| formula | space group | theory | result |
|---|---|---|---|
| Cs₂AgBiBr₆ double perovskite | - | r²SCAN+D3(BJ) | average volume per atom 36 Å³ per atom |
| cubic WRh₃ | Pm-3m | r2SCAN | cell length a 3.833 Å; D_calc 14.52 g/cc; mean nearest-neighbour distance 2.711 Å |
| cubic Mo₄Cr₃WMn₄Si₄ | P-43m | SevenNet-l3i5 (machine-learned potential) | Voigt–Reuss–Hill shear modulus 42.82 GPa; Young's modulus (Voigt–Reuss–Hill average) 123.2 GPa; second-order elastic constant C11 349.9 GPa; second-order elastic constant C12 329.7 GPa; second-order elastic constant C44 99.42 GPa; Poisson's ratio ν_H in the Hill approximation 0.439 |
| Ir7Ge2Si2 | P3m1 | vdW-DF-C09 | electronic density of states near the Fermi level (within about 0.4 eV) 0.566 states/eV per atom |